Simulation summary

## amorphous Ga-Zn oxide (Ga:Zn = 5:1), Ga atom (bonded to 6 O; 3.55 Å from the defect) at interstitial H (charge +1; as a hydroxyl; nearest metals Ga at 2.5 Å, Ga at 2.6 Å, Ga at 3.1 Å, Ga at 3.4 Å and Ga at 3.5 Å)
LAK on r²SCAN geometries results
remark: such values missed their lab check; a learned potential made the glass; the sign means little, as η is near 1
⁷¹Ga QCC (C_Q): 6.5 MHz